Simulation summary

orthorhombic Mg5Pd6Zn (space group No. 71) by r²SCAN => absorption cross section per unit volume of a small sphere in water from 400 to 700 nm 33 μm²/μm³, absorption cross section per unit volume of a small sphere in water from 700 to 1350 nm 3.2 μm²/μm³
Zr5CuSb3 (space group P63/mcm) by r²SCAN => absorption cross section per unit volume of a small sphere in water from 400 to 700 nm 15 μm²/μm³, absorption cross section per unit volume of a small sphere in water from 700 to 1350 nm 5.8 μm²/μm³
YCo2Ga5 (space group Immm) by r²SCAN => absorption cross section per unit volume of a small sphere in water from 400 to 700 nm 13 μm²/μm³, absorption cross section per unit volume of a small sphere in water from 700 to 1350 nm 6.2 μm²/μm³
Pd2Pt5Ga (space group Pbam) by r²SCAN => absorption cross section per unit volume of a small sphere in water from 400 to 700 nm 14 μm²/μm³, absorption cross section per unit volume of a small sphere in water from 700 to 1350 nm 2.8 μm²/μm³
orthorhombic TiZnGaAl (space group No. 47) by r²SCAN => absorption cross section per unit volume of a small sphere in water from 400 to 700 nm 12 μm²/μm³, absorption cross section per unit volume of a small sphere in water from 700 to 1350 nm 6.3 μm²/μm³
trigonal ScMg4Zn7 (space group No. 156) by r²SCAN => absorption cross section per unit volume of a small sphere in water from 400 to 700 nm 9.2 μm²/μm³, absorption cross section per unit volume of a small sphere in water from 700 to 1350 nm 2.8 μm²/μm³
Cu3AsSe4 (space group P-43m) by r²SCAN => absorption cross section per unit volume of a small sphere in water from 400 to 700 nm 16 μm²/μm³, absorption cross section per unit volume of a small sphere in water from 700 to 1350 nm 11 μm²/μm³
orthorhombic Mg6AlBi (space group No. 38) by r²SCAN => absorption cross section per unit volume of a small sphere in water from 400 to 700 nm 6.8 μm²/μm³, absorption cross section per unit volume of a small sphere in water from 700 to 1350 nm 1.9 μm²/μm³
hexagonal Mg3ZnAl3Ge2 (space group No. 189) by r²SCAN => absorption cross section per unit volume of a small sphere in water from 400 to 700 nm 7.0 μm²/μm³, absorption cross section per unit volume of a small sphere in water from 700 to 1350 nm 3.5 μm²/μm³
orthorhombic TiBiSb (space group No. 69) by r²SCAN => absorption cross section per unit volume of a small sphere in water from 400 to 700 nm 8.1 μm²/μm³, absorption cross section per unit volume of a small sphere in water from 700 to 1350 nm 2.8 μm²/μm³
cubic YNi4Sn (space group No. 216) by r²SCAN => absorption cross section per unit volume of a small sphere in water from 400 to 700 nm 14 μm²/μm³, absorption cross section per unit volume of a small sphere in water from 700 to 1350 nm 6.0 μm²/μm³
cubic HfCoCuIn (space group No. 216) by r²SCAN => absorption cross section per unit volume of a small sphere in water from 400 to 700 nm 15 μm²/μm³, absorption cross section per unit volume of a small sphere in water from 700 to 1350 nm 5.4 μm²/μm³
hexagonal Y3InN (space group No. 194) by r²SCAN => absorption cross section per unit volume of a small sphere in water from 400 to 700 nm 19 μm²/μm³, absorption cross section per unit volume of a small sphere in water from 700 to 1350 nm 5.7 μm²/μm³
tetragonal Y5Ir4Cu (space group No. 123) by r²SCAN => absorption cross section per unit volume of a small sphere in water from 400 to 700 nm 25 μm²/μm³, absorption cross section per unit volume of a small sphere in water from 700 to 1350 nm 4.2 μm²/μm³
monoclinic Sc2AuZn2 (space group No. 8) by r²SCAN => absorption cross section per unit volume of a small sphere in water from 400 to 700 nm 21 μm²/μm³, absorption cross section per unit volume of a small sphere in water from 700 to 1350 nm 5.0 μm²/μm³
tetragonal ScZn4 (space group No. 139) by r²SCAN => absorption cross section per unit volume of a small sphere in water from 400 to 700 nm 18 μm²/μm³, absorption cross section per unit volume of a small sphere in water from 700 to 1350 nm 5.0 μm²/μm³
tetragonal Hf5Co2Ir (space group No. 140) by r²SCAN => absorption cross section per unit volume of a small sphere in water from 400 to 700 nm 13 μm²/μm³, absorption cross section per unit volume of a small sphere in water from 700 to 1350 nm 4.4 μm²/μm³
AgZn6Al2 (space group C2/m) by r²SCAN => absorption cross section per unit volume of a small sphere in water from 400 to 700 nm 8.4 μm²/μm³, absorption cross section per unit volume of a small sphere in water from 700 to 1350 nm 4.3 μm²/μm³
orthorhombic SrCuIn4 (space group No. 63) by r²SCAN => absorption cross section per unit volume of a small sphere in water from 400 to 700 nm 13 μm²/μm³, absorption cross section per unit volume of a small sphere in water from 700 to 1350 nm 2.8 μm²/μm³
rhombohedral La8GeTe4S3 (space group No. 166) by r2SCAN+rVV10 => absorption cross section per unit volume of a small sphere in water from 400 to 700 nm 16 μm²/μm³, absorption cross section per unit volume of a small sphere in water from 700 to 1350 nm 17 μm²/μm³
La6Ag5Au (space group Cmmm) by r²SCAN => absorption cross section per unit volume of a small sphere in water from 400 to 700 nm 28 μm²/μm³, absorption cross section per unit volume of a small sphere in water from 700 to 1350 nm 7.7 μm²/μm³
TbH2 (space group Fm-3m) by r²SCAN => absorption cross section per unit volume of a small sphere in water from 400 to 700 nm 9.2 μm²/μm³, absorption cross section per unit volume of a small sphere in water from 700 to 1350 nm 31 μm²/μm³
Hg2GeSe (space group Pmn21) by r2SCAN+rVV10 => absorption cross section per unit volume of a small sphere in water from 400 to 700 nm 14 μm²/μm³, absorption cross section per unit volume of a small sphere in water from 700 to 1350 nm 6.6 μm²/μm³
tetragonal Ca4LaIn5 (space group No. 123) by r²SCAN => absorption cross section per unit volume of a small sphere in water from 400 to 700 nm 21 μm²/μm³, absorption cross section per unit volume of a small sphere in water from 700 to 1350 nm 5.8 μm²/μm³
V2CrRu (space group Fm-3m) by r²SCAN => absorption cross section per unit volume of a small sphere in water from 400 to 700 nm 7.3 μm²/μm³, absorption cross section per unit volume of a small sphere in water from 700 to 1350 nm 3.4 μm²/μm³
La2PdCu4Ge3 (space group P-4m2) by r²SCAN => absorption cross section per unit volume of a small sphere in water from 400 to 700 nm 19 μm²/μm³, absorption cross section per unit volume of a small sphere in water from 700 to 1350 nm 5.9 μm²/μm³
cubic HfTiRu2 (space group No. 225) by r²SCAN => absorption cross section per unit volume of a small sphere in water from 400 to 700 nm 8.0 μm²/μm³, absorption cross section per unit volume of a small sphere in water from 700 to 1350 nm 3.8 μm²/μm³
tetragonal La5GeSe4 (space group No. 87) by r2SCAN+rVV10 => absorption cross section per unit volume of a small sphere in water from 400 to 700 nm 18 μm²/μm³, absorption cross section per unit volume of a small sphere in water from 700 to 1350 nm 19 μm²/μm³
HfAu (space group P4/nmm) by r²SCAN => absorption cross section per unit volume of a small sphere in water from 400 to 700 nm 10 μm²/μm³, absorption cross section per unit volume of a small sphere in water from 700 to 1350 nm 5.0 μm²/μm³
monoclinic CoGe by r²SCAN => absorption cross section per unit volume of a small sphere in water from 400 to 700 nm 15 μm²/μm³, absorption cross section per unit volume of a small sphere in water from 700 to 1350 nm 5.1 μm²/μm³
Au2Ga (space group Cmc21) by r²SCAN => absorption cross section per unit volume of a small sphere in water from 400 to 700 nm 11 μm²/μm³, absorption cross section per unit volume of a small sphere in water from 700 to 1350 nm 2.3 μm²/μm³
Sc3NiPt2In3 (space group P-62m) by r²SCAN => absorption cross section per unit volume of a small sphere in water from 400 to 700 nm 15 μm²/μm³, absorption cross section per unit volume of a small sphere in water from 700 to 1350 nm 4.9 μm²/μm³